## Al2TaNbO8 in Pnc2, neutral Ta vacancy, 48-atom cell, from the pure elements
r2SCAN+D3(BJ) results
remark: doubtful: it includes the strain energy of another functional's geometry
formation energy E_f: 18.50 eV

## zinc orthosilicate (Zn2SiO4) in I-42d, neutral Si vacancy (VSi), 28-atom cell, from the pure elements
PBEsol results
formation energy E_f: 14.66 eV

## Ag3IBr2 in P-3m1, neutral I vacancy (VI), 24-atom cell, from the pure elements
PBE results
formation energy E_f: 2.20 eV

## W3MoS5Se3 in Pm, neutral S-on-Se antisite (SSe) (next to 3 W), 24-atom cell, from the pure elements
rev-vdW-DF2 results
formation energy E_f: -0.62 eV